First-principles data

HSE06 run on (100)-oriented AuAg surface in Pmma, 11.9 Å film (remark: doubtful) finished: work function = 4.8 eV
HSE06 run on SnGeO4 in C2/m, (001) surface, 7.4 Å film finished: mean distance to the nearest neighbour = 1.896 Å, distance between the film's outermost nuclei = 6.793 Å, shortest distance between two atoms = 1.826 Å
vdW-DF-C09 run on IrIn3 in P42/mnm, Ge_In (8-fold site), 1 in 24 (remark: doubtful: it includes the strain energy of another functional's geometry) finished: substitution energy = 0.6 eV
r²SCAN run on InGa3P2As2 in R3m, N substituting for P (next to 3 Ga and 1 In), 1 in 8 finished: lattice constant a = 3.961 Å, lattice constant c = 39.16 Å, mean distance from the doped site to its 4 nearest neighbours = 2.158 Å, change in volume per atom = -2.838 %
r²SCAN run on Mg3Pd2Ag3 in P-62m finished: lattice constant a = 7.294 Å, lattice constant c = 2.976 Å
HSE06 run on Pb4SnSe2Te3 in Imm2, neutral Se vacancy (site 1 of 2), 30-atom cell finished: mean outward shift of the defect site's first shell of neighbours = -0.052 Å, largest shift of a host atom = 0.396 Å
HISS run on La2FeZnC in P4/mmm, Cd_Zn, 1 in 6 finished: spin polarisation near the Fermi level = 13.49 %, net spin moment of the cell = 12.44 μB, largest spin moment on one atom = 2.882 μB
HSE06+D3(BJ) run on TaWS3Se in Pm, Cl_S (site 6 of 6), 1 in 12 (remark: doubtful: the cells may differ in a second way, such as a distortion that only some of them made, so their differences needn't come from the stated change) finished: density of states within about 0.4 eV of the Fermi level = 0.228 states/eV per atom
r²SCAN+D3(BJ) run on Zr2TiVS8 in P-3m1 finished: largest spin moment on one atom = 1.291 μB
PBEsol run on D019 WCo3 in P63/mmc, Ge substituting for W, 1 in 6 finished: substitution energy = 0.3 eV
HSE06 run on RbCeSe2 in R-3m, (11-20) surface, 4.3 Å film finished: electron affinity = 1.9 eV
HSE06 run on orthorhombic calcium metagermanate perovskite, Pb_Ge, 1 in 8 finished: substitution energy = 3.8 eV
r²SCAN run on (0001)-oriented MnPt3 surface in P63/mmc, 4.5 Å film finished: work function = 5.1 eV
r²SCAN run on ordered InP0.75As0.25 in P-4m2, V_As^0, 32-atom cell, from the pure elements finished: defect formation energy = 3.0 eV
TPSSh run on Al6As5Sb in R3 finished: calculated widest gap near the Fermi level = 2.153 eV, calculated gap between filled and empty levels = 2.153 eV
r²SCANh run on germanium(IV) sulfide in Fdd2, W_Ge (site 2 of 2), 1 in 12 finished: calculated gap between filled and empty levels = 1.220 eV